Task: estimate the DFT (r2SCAN) result for monoclinic Ga<sub>5</sub>AlSb<sub>4</sub>As<sub>2</sub> (C2).
Answer: average distance between Sb and its 4 nearest neighbours 2.646 Å and average distance between As and its 4 nearest neighbours 2.485 Å

Q: What does DFT-PBE give for orthorhombic BaSr (Cmmm)?
A: The DOS within ~0.2 eV of E<sub>F</sub> is 1.109 states/eV per atom and the mean magnitude of the group velocity on the Fermi surface is 3.306 10⁵ m/s.